Task: estimate the r2SCAN result for ordered MoAs0.5P0.5 (space group Pmc2_1).
Answer: formation energy -0.42 eV/atom